Crystal; Case; Theory; Remark; Energy of the transition state relative to the gas-phase reactant [eV]
HCOOH* → HCO* + OH* on CH2CHCHCH2-precovered Ru(0001) (2.0 CH2CHCHCH2/nm²); 1.02 nm² cell; r²SCAN+rVV10//rev-vdW-DF2; "the same calculation in rev-vdW-DF2 missed its lab check on clean surfaces' barriers; any barrier to entering the layer is left out"; -0.69
the reaction Si2H6* → SiH3SiH2* + H* on Mo(321) precovered with 10.8 F per nm²; 1.11 nm² cell; RPBE//rev-vdW-DF2; the saddle is mainly another motion than the bond's breaking; 0.43